DFT (PBE) run on As2 Ni1 V1 (Pmn21) finished: DOS within ~0.2 eV of EF = 0.513 states/eV per atom, spin polarization near the Fermi level = -50.83 %, largest single-site spin moment (m_max) = 1.003 Bohr magnetons